Calculated properties

crystal  system  method  remark  back-bond strength as mean ICOHP before modification, Rh–Rh bonds that stay intact at surface Rh bonding to 4 added O [eV]  final-state average ICOHP of the unbroken back bonds to Rh of surface Rh atoms having 4 added O neighbors [eV]
initially bare Rh(111), after adsorbing 24.1 O per nm²  0.75 nm² cell  r2SCAN+rVV10  a rebuilt layer, which a real surface needn't reach; from a provisional projection; r2SCAN+rVV10's magnetism here may be an artefact  -1.28  -0.68